Computed values

2H-molybdenum ditelluride, point defect Pb_Mo, 1 in 8
functional: DD-RSH-CAM
remark: doubtful
calculated highest occupied to lowest unoccupied eigenvalue gap: 0.084 eV

MgC2 (magnesium acetylide) (space group P42/mnm, tetragonal), point defect Au_Mg, 12.5% Au
functional: DFT-HSE06
calculated highest occupied to lowest unoccupied eigenvalue gap: 0.983 eV
total spin magnetic moment of the cell: 1 μB
largest local magnetic moment (spin contribution): 0.391 μB

Ge2Si (space group C2221), neutral Ge vacancy (site 1 of 3), 24-atom cell
functional: PBE0
calculated highest occupied to lowest unoccupied eigenvalue gap: 0.000 eV

TiAgF6 (space group P-1, triclinic), neutral point defect Cu_i, 32-atom cell
functional: PBE0
calculated highest occupied to lowest unoccupied eigenvalue gap: 0.625 eV
largest local magnetic moment (spin contribution): 0.837 μB

SnGe11Si4 (space group P1, triclinic), neutral point defect Vac_Si (site 1 of 4), 32-atom cell
functional: vdW-DF-cx
calculated highest occupied to lowest unoccupied eigenvalue gap: 0.000 eV

Sn2Ge7Si3 (space group Cm, monoclinic), point defect Al_Sn (next to 3 Ge and 1 Si), 1 in 6
functional: DFT-HSE06
calculated highest occupied to lowest unoccupied eigenvalue gap: 0.000 eV

scrutinyite (lead dioxide)
functional: LDA+U+SOC
calculated highest occupied to lowest unoccupied eigenvalue gap: 0.000 eV

ZrSnS2Se2 (space group P-1, triclinic), point defect Al_Sn, 1 in 4
functional: HSE06+D3(BJ)
calculated highest occupied to lowest unoccupied eigenvalue gap: 0.000 eV